Calculations on the N_{i}–O_{i} complex in 4H-CSi [P6_3mc] (4H polytype, charge +1, Cs symmetry, atom: the defect's N, with 2 C and 1 Si as neighbours) with r2SCAN yield an on-site IFC along the stiffest principal axis (rest of the lattice fixed) of 71.2 eV/Å², an on-site force constant along the intermediate principal axis (all other atoms fixed) of 36.6 eV/Å² and a smallest eigenvalue of the on-site force-constant matrix with all other atoms held fixed of 1.52 eV/Å².

Calculations on the Ge_{Si}–N_{O} complex in low quartz (O2Si) (charge 0, C1 symmetry, atom: the defect's N, with 1 Si and 1 Ge as neighbours) with r2SCAN yield an on-site IFC along the stiffest principal axis (rest of the lattice fixed) of 42.1 eV/Å², an on-site force constant along the intermediate principal axis (all other atoms fixed) of 10.7 eV/Å² and a smallest eigenvalue of the on-site force-constant matrix with all other atoms held fixed of 3.89 eV/Å².

Calculations on the Al_{Hf}–H_{i} complex in monoclinic HfO2 [P2_1/c] (charge 0, C1 symmetry, atom: the defect's Al, with 6 O and 1 H as neighbours) with r2SCAN yield an on-site IFC along the stiffest principal axis (rest of the lattice fixed) of 18.0 eV/Å², an on-site force constant along the intermediate principal axis (all other atoms fixed) of 13.0 eV/Å² and a smallest eigenvalue of the on-site force-constant matrix with all other atoms held fixed of 12.0 eV/Å².

Calculations on the Ge_{Si}–N_{i} complex in diamond cubic Si [Fd-3m] (charge +1, Cs symmetry, atom: the defect's N, with 3 Si as neighbours) with r2SCAN yield an on-site IFC along the stiffest principal axis (rest of the lattice fixed) of 30.0 eV/Å², an on-site force constant along the intermediate principal axis (all other atoms fixed) of 27.3 eV/Å² and a smallest eigenvalue of the on-site force-constant matrix with all other atoms held fixed of 3.56 eV/Å².